DFT results

| crystal | symmetry | theory | v_t (polycrystal) [km/s] | elastic-constant Debye temperature T_D [K] |
|---|---|---|---|---|
| InGaAl2SbAs3 | Cm | DFT-r2SCAN | 2.373 | 286.4 |
| Ba2CaRuSe6 | I4/m, tetragonal | DFT-PBEsol | 1.576 | 177.5 |